| Crystal | Symmetry | System | Method | Remark | Result |
|---|---|---|---|---|---|
| monoclinic Hg2Ge2AsP3 | C2 | chlorine interstitial (Cl(i)) | a hydrogen-like model (on r2SCAN's band mass) | a hydrogen-like estimate | defect's donor level, below the conduction-band bottom 0.00 eV; defect's deepest level, from the nearer band edge 0.00 eV |
| monoclinic Ag2TeS3 | Cc | hydrogen interstitial (H(i)) | r2SCAN, against HSE06's band edges | - | defect's donor level, below the conduction-band bottom 0.91 eV; defect's deepest level, from the nearer band edge 0.91 eV; defect's acceptor level, above the valence-band top 1.36 eV; formation energy of interstitial H⁺ at the valence-band top 0.07 eV |
| orthorhombic SnPOF7 | Pbca | antimony on the tin site (Sb(Sn)) | r2SCAN+rVV10, against HSE06's band edges | - | defect's donor level, below the conduction-band bottom 2.82 eV; defect's acceptor level, above the valence-band top 4.21 eV; defect's deepest level, from the nearer band edge 2.82 eV; peak of the defect's emission 2.01 eV; defect's classical barrier to capture 0.47 eV |
| Cd8Te7Se | F-43m | interstitial Li | a hydrogen-like model (on r2SCAN+rVV10's band mass) | a hydrogen-like estimate | defect's donor level, below the conduction-band bottom 0.01 eV; defect's deepest level, from the nearer band edge 0.01 eV |
| moissanite-6H (carborundum) | - | copper on the silicon site (Cu(Si)) | r2SCAN, against HSE06's band edges | - | defect's donor level, below the conduction-band bottom 2.39 eV; defect's acceptor level, above the valence-band top 1.51 eV; defect's deepest level, from the nearer band edge 1.41 eV |
| γ-magnesium orthogermanate | - | nickel interstitial (Ni(i)) | r2SCAN, against HSE06's band edges | - | defect's donor level, below the conduction-band bottom 2.19 eV; defect's acceptor level, above the valence-band top 4.81 eV; defect's deepest level, from the nearer band edge 2.19 eV |
| tetragonal CdZnSi2P4 | I-4 | silver on the cadmium site (Ag(Cd)) | r2SCAN, against HSE06's band edges | - | defect's donor level, below the conduction-band bottom 1.93 eV; defect's deepest level, from the nearer band edge 0.63 eV; dopant acceptor level above the valence-band top 0.63 eV |
| tetragonal Al2BiP | I-42d | lithium interstitial (Li(i)) | a hydrogen-like model (on r2SCAN+rVV10's band mass) | a hydrogen-like estimate | defect's donor level, below the conduction-band bottom 0.03 eV; defect's deepest level, from the nearer band edge 0.03 eV |